Simulation summary

According to r2SCAN, the (102) surface of tetragonal CdBeSi2N4 [I-4] has a surface energy of 1.94 J m⁻². At the r2SCAN level, the (11-20) surface of YAgPb [P-62m] shows a surface energy of 1.03 J m⁻².